Task: estimate the SevenNet-l3i5 (machine-learned potential) result for ordered Ni2Ge0.5Sn0.5 [P-6m2].
Answer: formation enthalpy -0.20 eV per atom